Task: estimate the GGA-PBE result for BaSrMn$_{2}$O$_{6}$ in P-6m2 (remark: not the ground state).
Answer: formation energy from the elements -2.27 eV/atom